With DFT-PBE, we obtain for LiIrB in Fddd a ρ of 9.26 g/cc, a signed distance to the hull of all other phases (positive above) of 201 meV/atom, an atomization energy per atom of 5.38 eV/atom and a DOS(EF) of 0.18 per eV per atom. As measured, CuCr2O4 (phase not stated) has a density of 5.4 g/cm³ (tetragonal crystals). With DFT-PBE, we obtain for cubic spinel copper chromite a ρ of 5.30 g/cc, a signed distance to the hull of all other phases (positive above) of 27 meV/atom, an atomization energy per atom of 5.07 eV/atom and a DOS(EF) of 0.74 per eV per atom. With r2SCAN+D3, we obtain for LaSeCl in Pnma a ρ of 5.60 g/cc and a signed distance to the hull of all other phases (positive above) of -22 meV/atom. Calculations on InTaS₂ in P6₃/mmc with r2SCAN+rVV10 yield a ρ of 7.44 g/cc, a signed distance to the hull of all other phases (positive above) of 41 meV/atom, an atomization energy per atom of 5.27 eV/atom and a DOS(EF) of 0.36 per eV per atom.